[transition-state theory on rev-vdW-DF2//r2SCAN+rVV10] a-HfO₂ with a surface OH coverage of 6.7 per nm², reaction O-H* + Ru(EtCp)(dmpd) → O-Ru(dmpd)* + EtCpH (Ru(EtCp)(dmpd) = (2,4-dimethylpentadienyl)(ethylcyclopentadienyl)ruthenium), surface cell area 1.19 nm², p = 10 Pa (remark: this method missed its lab check on sticking probabilities; crowded by its periodic images; one patch of a glass that a learned potential made; with estimated vibrations): log10 of the rate constant of the reaction from the adsorbed state in s⁻¹ (250 °C) = -6.4
[PW6B95-D3(BJ)//ωB97X-D3(BJ)] reactant complex of the gas-phase abstraction Ir(MeCp)(chd) + NH2 → Ir(cyclo[C(CH2)CHCHCHCH])(chd) + NH3, doublet; chd: 1,3-cyclohexadiene (remark: not checked against measurements): enthalpy at 298 K relative to the separated reactants = -9.2 kJ/mol
[hybrid DFT (HSE06)] SiO₂/Si(110) stack, Si atom (bonded to 4 O at 1.59 to 1.81 Å; 3.1 Å from the defect's centre; 5.0 Å into the amorphous SiO2 from the interface) at a Si dangling bond (backed by three O) (charge +1; 4.0 Å into the amorphous SiO2 from the interface) in a stack (remark: one small model of the interface; atoms move off their sites): intrinsic-atomic-orbital (IAO) charge of Si (ground state) = 1.83 e
[rev-vdW-DF2] SiICH3 adsorbed on Si-terminated NbSi2(10-12) (remark: some starts fell apart, so it may be short-lived): shortest bond from adsorbate Si to surface Si = 2.37 Å, shortest bond from adsorbate Si to surface Nb = 2.47 Å, shortest bond from adsorbate I to surface Si = 2.73 Å, shortest bond from adsorbate I to surface Nb = 3.04 Å, C-H bond length within the adsorbate = 1.10 Å, C-Si bond length within the adsorbate = 1.89 Å
[hybrid DFT (HSE06)] F interstitial in amorphous In-Ga-Zn-O (In:Ga:Zn = 1:3:2), fluoride site at q = -1, bond lengths F–Ga 1.87 Å and F–Zn 2.27 Å, E_F at the CBM, referenced to ½F₂ (remark: a learned potential made the glass; not checked against measurements; one site in one model): formation energy (charge -1) = -3.25 eV
[DFT-PBEsol] Heusler InAu₂Y (Fm-3m), after r2SCAN structural relaxation: ballistic conductance per area (across the (001) plane) = 0.640 ×10¹⁵ S/m², ballistic conductance per area (across the (110) plane) = 0.637 ×10¹⁵ S/m², ballistic conductance per area (across the (111) plane) = 0.675 ×10¹⁵ S/m²
[LAK on r2SCAN geometries] amorphous InGaZnO4 of low density (5.24 g/cm³), O atom (of a hydroxyl; neighbours Zn at 1.91 Å (which has 4 O), Zn at 2.03 Å (4 O); H at 1.005 Å; 1.0 Å from the defect) at interstitial H (charge -1; as a hydroxyl; nearest metals Zn at 2.4 Å, Zn at 2.4 Å, Ga at 2.6 Å, In at 2.9 Å and In at 3.5 Å) (remark: such values missed their lab check; a learned potential made the glass; it may ionize in a larger cell; metals trap two of the electrons, and in HSE06 such forms are almost never as stable as charge +1): quadrupole coupling C_Q of ¹⁷O = 4.58 MHz, field-gradient asymmetry η = 0.75
[r2SCAN on HSE06 geometries] alpha-aluminum(III) oxide (R-3c), substitutional La impurity at the Al site (LaAl), charge +1, spin 1/2, about C1 symmetry, nucleus: O with 4 Al at 1.84 to 1.99 Å, 2.75 Å from the atom with the most spin: quadrupole coupling eQVzz/h of ¹⁷O = 2.08 MHz, net spin on the atom (in its Voronoi cell) = 0.029 electrons